First-principles data

an independent-particle absorption spectrum (r²SCAN+rVV10, shifted to HSE06's gap) gives BaGa4Te7 (Pmn21) a calculated blueshift of the optical absorption onset from the electronic band gap of 0.29 eV.